| Formula | Space group | Theory | Result |
|---|---|---|---|
| CuMnCr$_{4}$S$_{8}$ | F-43m, No. 216 | r²SCAN | bulk modulus 93 GPa |
| La$_{3}$ZrN$_{4}$ | Cmmm, No. 65 | r²SCAN | resistivity times mean free path along worst axis 23.8 ×10⁻¹⁶ Ω m² |